First-principles data

| Crystal | Case | Functional | Result |
|---|---|---|---|
| gaseous Ru(CO)4(PF3) | name: tetracarbonyl(trifluorophosphine)ruthenium | ωB97M-V//ωB97X-D3(BJ) | Ru 4d contribution to the orbital from which the electron is removed in vertical ionisation 45 %; C 2p contribution to the orbital from which the electron is removed in vertical ionisation 20 %; O 2p contribution to the orbital from which the electron is removed in vertical ionisation 15 %; P 3s contribution to the orbital from which the electron is removed in vertical ionisation 7 %; √⟨r²⟩ of the orbital emptied upon vertical ionization 1.9 Å |
| gaseous RuCp(SiH3)(CO) | name: carbonyl(cyclopentadienyl)(silyl)ruthenium | ωB97M-V//ωB97X-D3(BJ) | Ru 4d contribution to the orbital from which the electron is removed in vertical ionisation 50 %; C 2p contribution to the orbital from which the electron is removed in vertical ionisation 26 %; O 2p contribution to the orbital from which the electron is removed in vertical ionisation 10 %; Si 3p contribution to the orbital from which the electron is removed in vertical ionisation 8 %; √⟨r²⟩ of the orbital emptied upon vertical ionization 1.8 Å |
| gaseous Ru(CO)4(NMe3) | name: tetracarbonyl(trimethylamine)ruthenium | ωB97M-V//ωB97X-D3(BJ) | Ru 4d contribution to the orbital from which the electron is removed in vertical ionisation 51 %; C 2p contribution to the orbital from which the electron is removed in vertical ionisation 20 %; O 2p contribution to the orbital from which the electron is removed in vertical ionisation 14 %; C 2s contribution to the orbital from which the electron is removed in vertical ionisation 10 %; fraction of the orbital vacated by vertical ionization not spanned by the occupied free-atom shells 5 %; √⟨r²⟩ of the orbital emptied upon vertical ionization 1.8 Å |